First-principles data

* clean (-111) surface of monoclinic ZrO2, ordered monolayer of the carboxylic acid C12H24O2 (R-COOH → RCOO* + H*, R = undecyl, H* on a surface anion), packing density 4.51 molecules/nm², 2 per supercell: optB88-vdW on rev-vdW-DF2 geometries (remark: not checked against measurements) reaction energy per molecule relative to the uncoated surface and gas-phase molecules (negative = favorable) -3.23 eV